At the DD-RSH-CAM level, a substitutional Sn impurity at the Mg site in tetragonal ordered Mg0.5Zn0.5Se (P-4m2, tetragonal) (chemically ordered alloy) shows a (2+/+) CTL above the VBM of 2.00 eV, a (2+/+) CTL below the CBM of 1.75 eV, a (+/0) CTL above the VBM of 2.28 eV and a (+/0) CTL below the CBM of 1.47 eV.